Calculated properties

## triclinic Pt5Si (P-1)
PET-OMAD-S (machine-learned potential) results
V/N: 14.7 A^3/atom

## monoclinic AsBe2P3Si2 (C2)
N12 results
V/N: 16.5 A^3/atom

## cubic Ca2O6RuSc (Fm-3m)
PBEsol+DMFT results
remark: not the ground state
largest long-lived d-shell local moment in the paramagnetic state: 2.287 μ_B
instantaneous d-shell moment (maximum over sites): 2.612 μ_B

## HfLu2Au (P4/mmm)
PBEsol results
formation energy: -0.37 eV/atom

## rhombohedral CaHPZn (R-3m)
SevenNet-l3i5 (machine-learned potential) results
remark: without LO-TO splitting
highest phonon wavenumber at q = 0 (without LO–TO splitting): 1199 1/cm

## LiIn2SbTe2 (I-4m2)
rev-vdW-DF2 results
V/N: 34.4 A^3/atom

## trigonal AsAu2Ca2Sb (P3m1)
PET-MAD-S 1.6 (machine-learned potential) results
formation energy: -0.93 eV/atom

## orthorhombic AsBiCa2Mg (Cmc21)
PET-OMat-S (machine-learned potential) results
bulk modulus B: 37 GPa